Calculated properties

| Formula | Case | Method | Remark | Fermi energy, from the orthorhombic Hf$_{0.5}$Zr$_{0.5}$O$_2$ VBM, at which charge states +2 and +1 are equally stable [eV] | Fermi energy, from the orthorhombic Hf$_{0.5}$Zr$_{0.5}$O$_2$ VBM, at which charge states +1 and 0 are equally stable [eV] |
|---|---|---|---|---|---|
| O vacancy decorated with 2 H atoms in the interfacial region of orthorhombic Hf$_{0.5}$Zr$_{0.5}$O$_2$(100) on amorphous SiO$_2$ | 0.6 Å into the a-SiO$_2$ from interface 1 | r²SCAN | one site in one model; a metastable level in HSE06; the same calculation in HSE06 missed its lab check | 3.95 | 2.26 |
| NH-decorated O vacancy near the interface of orthorhombic Hf$_{0.5}$Zr$_{0.5}$O$_2$(100) on an amorphous Al$_2$O$_3$ layer | 0.0 Å into the a-Al$_2$O$_3$ from interface 1 | HISS | one site in one model; a metastable level in HSE06; the passivant doesn't stay bonded at the defect; the same calculation in HSE06 missed its lab check | 2.54 | 2.53 |